| compound | symmetry | system | theory | remark | highest phonon wavenumber at q = 0 (without LO–TO splitting) [1/cm] |
|---|---|---|---|---|---|
| Ca3Sn2O7 | I4/mmm | - | DFT-PBEsol | without LO-TO splitting | 767 |
| In4SnTe4 | Pa-3 | - | DFT-PBEsol | without LO-TO splitting | 187 |
| Sr2ScAuS6 | Fm-3m | - | PET-OMat-S (machine-learned potential) | without LO-TO splitting | 388 |
| LiUFe₄As₄ | #65 | - | PET-OMat-S (machine-learned potential) | without LO-TO splitting | 333 |
| Ni₅Cu₃ | #166 | - | EAM (force field) | without LO-TO splitting | 312 |
| La₂Cd₆SiGe | #38 | - | PET-OMat-S (machine-learned potential) | without LO-TO splitting | 291 |
| yttrium oxytelluride | #139 | -1% isotropic strain within the (110) plane | DFT-r2SCAN | without LO-TO splitting | 531 |
| Na₂H₁₁PO₈ | #31 | under uniaxial strain of +1.5% in the [100] direction | rVV10 | without LO-TO splitting | 3441 |
| YNiLi | #51 | - | DFT-PBEsol | without LO-TO splitting | 370 |
| KBaSb | #189 | - | AM05 | without LO-TO splitting | 155 |
| Ir₅Ni | #65 | - | DFT-PBEsol | without LO-TO splitting | 214 |
| magnesium boronitride | #123 | - | WC | without LO-TO splitting | 1736 |
| Pd₄NiAgSn₂ | #47 | - | DFT-PBEsol | without LO-TO splitting | 209 |
| TlGa₃Al₃Sb₇ | #160 | - | PET-OMat-S+D3(BJ) (machine-learned potential) | without LO-TO splitting | 328 |
| MgY3Sn2 | P4/mmm | - | DFT-HSE06 | without LO-TO splitting | 231 |
| AgCuCdSiSe₄ | #82 | - | PET-OMat-S (machine-learned potential) | without LO-TO splitting | 383 |
| Hf₄C₃O | #166 | - | DFT-PBEsol | without LO-TO splitting | 656 |
| LaInH₆ | #166 | - | vdW-DF3-opt1 | without LO-TO splitting | 1424 |
| β-uranium disilicide | - | +3% isotropic strain within the (101̄0) plane | DFT-PBEsol | without LO-TO splitting | 479 |
| VTa₂TiN₄ | #156 | - | MACE-MPA-0 (machine-learned potential) | without LO-TO splitting | 515 |
| CrFe₂Rh | #139 | - | DFT-r2SCAN | doubtful; without LO-TO splitting | 269 |
| Ti5Pt4NiGe5 | R3m | - | PET-OMat-S (machine-learned potential) | without LO-TO splitting | 309 |
| LiAuAl2Se4 | I-42m | - | PET-MAD-S 1.6 (machine-learned potential) | without LO-TO splitting | 407 |
| double perovskite Cs₂AgAsCl₆ | - | lattice fixed to that of Cs₂AgSbCl₆ | DFT-PBEsol | without LO-TO splitting | 237 |
| MgAgZn₂S₄ | #40 | - | DFT-PBEsol | without LO-TO splitting | 353 |
| Y₃Co₂Zn₄ | #174 | - | PET-OMat-S (machine-learned potential) | without LO-TO splitting | 184 |
| RbNaRuF₆ | #149 | - | SevenNet-0 (machine-learned potential) | without LO-TO splitting | 537 |
| GePBr | #186 | - | r²SCAN+D3(BJ) | without LO-TO splitting | 361 |
| V₄Al₂₃ | #194 | - | DFT-PBEsol | without LO-TO splitting | 420 |
| NiAgAl3 | Cm | - | PET-OMat-S (machine-learned potential) | without LO-TO splitting | 352 |
| C₄H₁₆Cl₄FeN₂ | #14 | at 1 gigapascals | rVV10 | without LO-TO splitting | 3236 |
| Ag₇In₂ | #164 | - | PET-OMat-S (machine-learned potential) | without LO-TO splitting | 132 |